rev-vdW-DF2 gives SiH₃OC(CH₃)(CHC(CH₃)(O))(a) fragmentation to SiH₂OC(CH₃)(CHC(CH₃)(O))(a) + H(a) on (110)-oriented CsCl-type RuSi with Ru and Si in the terminating layer (remark: this method missed its lab check; a lower, chelated state may have been missed; it probably has a faster way to split) an activation barrier relative to the adsorbed reactant of 0.28 eV.
r²SCAN+rVV10//rev-vdW-DF2 predicts that the reaction iPr-amd* → CH3CH(CH3)NCCH3* + CH3CH(CH3)N* on Al-terminated θ-CuAl2(001) (iPr-amd: N,N'-diisopropylacetamidinate) (remark: the same calculation in rev-vdW-DF2 missed its lab check) has an activation barrier relative to the adsorbed reactant of 0.38 eV.